DD-PBE0 on HSE06 geometries run on Si-I, B_Si–Mnᵢ pair, charge 0, spin 2, about Cs symmetry, nucleus: Si with 4 Si at 2.35 to 2.42 Å and 1 Mn at 2.81 Å, 2.81 Å from the atom with the most spin, mean of 2 alike finished: spin-up minus spin-down electron count in the atom's Voronoi cell = -0.002 electrons